Computed values

Formula	Case	Functional	Remark	E_B(Ga 2p3/2) − E_B(substrate Ga 2p3/2) [eV]
bare amorphous InGaZnO4	surface Ga atom (bonded to 4 O, and to N of the adsorbate; 1.7 Å below the adsorbate-free surface's top heavy atom) beside intact adsorbed HfCp(NMe2)3, coverage 0.86 per nm²	PBEsol ΔSCF on r2SCAN+rVV10 geometries	its lab check passed, but had no case like this; one small patch, and a learned potential made the glass	-0.19